First-principles data

Crystal & Space group & Case & Functional & net spin magnetic moment per cell [μB] & Highest spin magnetic moment among all atomic sites [μB] \\
\hline
triclinic CsBi₂Br₇ & P1̄ & Pb replacing Bi (site 2 of 2), 1 in 8 & LDA & 1 & 0.198 \\